First-principles data

MoRu2Ni [P-6m2] (at 6 GPa) was studied in PBEsol, where its mean atomic volume equals 13 Å³ per atom.
Within GAM, CsGa2LiS4 [I-4] is found to have an electron effective mass of 0.38 m0.
Au2InSb [Pm] (-0.75% uniaxial strain along [010]) was studied in r2SCAN+SOC, where its computed E_gap equals 0.0 eV.
Within r2SCAN+SOC, AgGa3Sc2 [P3m1] is found to have a formation energy per atom of -0.6 eV per atom.
Within HSEsol, MgS2SeZn2 [P3m1] is found to have a computed direct gap E_g,dir of 2.700 eV.
Within r2SCAN, CdHgSe4Zn2 [I-42m] (remark: doubtful) is found to have an average ε_∞ of 7.563 and an orientationally averaged refractive index in the long-wavelength limit of 2.750.
As4MgSn2Zn [Pc] was studied in PBEsol, where its formation energy per atom equals -0.2 eV per atom.
AlGa4P6Tl [P3m1] was studied in HSE06, where its frequency of the lowest Γ-point optical mode (negative values denote imaginary frequencies) equals 36.97 cm-1.
TaP [Cmcm] was studied in HSE06, where its mean atomic volume equals 15 Å³ per atom.
Within r2SCAN+rVV10, Hf2S3Te3Zr [P3m1] is found to have a mean atomic volume of 26 Å³ per atom.
Within SCAN, Zr3Pd4As4 [I-42m] (on the lattice of Zr3Pd4Sb4) is found to have a computed direct gap E_g,dir of 0.769 eV.
Within HSE06, Ag2LaP2Sr [P-3m1] is found to have a computed E_gap of 0.0 eV.